Simulation summary

r²SCAN run on Ti17Ir18Si in P4/mmm finished: magnetic moment = 0.00 Bohr magnetons per atom
r²SCAN+rVV10 run on CdBeTe2 in Pca21 finished: G-modulus = 24 GPa, Young's modulus = 62 GPa
r²SCAN+rVV10 run on trigonal Mg₈Bi₇ in P3̄m1, (011̄2) face finished: surface energy σ = 0.41 J/m²
r²SCAN+rVV10 run on monoclinic ordered Ba₀.₅Sr₀.₅SnSe₂ in P2, (102̄) face finished: surface energy σ = 0.32 J/m²
r²SCAN+rVV10 run on trigonal Te in P3121, no spin finished: enthalpy of formation = 0.00 eV per atom; vs measured: Te (amorphous): formation enthalpy = 2.7 kcal/mol (298 K, amorphous precipitate)
r²SCAN run on FeAs3 in P-1 finished: enthalpy of formation = -0.05 eV per atom
r²SCAN+rVV10 run on tetragonal TlMg₃In₅Te₁₂ in I4̄ finished: mean atomic volume = 35.3 Å3/atom
derived from HSE06, and from the study of doping limits (r²SCAN, against HSE06's band edges) run on orthorhombic CaHgSe₂ in Pnnm finished: width of the Fermi-level window between the doping limits = 2.02 eV